Task: estimate the HSE06 on r2SCAN geometries result for an In atom (neighbours O at 2.07, 2.13, 2.17, 2.19 and 2.22 Å; nearest metal Zn at 3.06 Å; 4.19 Å from the defect) at an O vacancy (charge +1; the missing O was bonded to 1 In and 3 Zn; nearest metals Zn at 2.0 Å, In at 2.1 Å, Zn at 2.2 Å, Zn at 2.5 Å and Zn at 3.4 Å) in am-InGaZnO4 (remark: a learned potential made the glass; it may ionize in a larger cell; this form is never the stable one in HSE06).
Answer: local s spin magnetization inside the PAW sphere 0.004 electrons, on-site p spin magnetisation within the PAW radius 0.000 electrons and on-site d spin population (PAW sphere) 0.000 electrons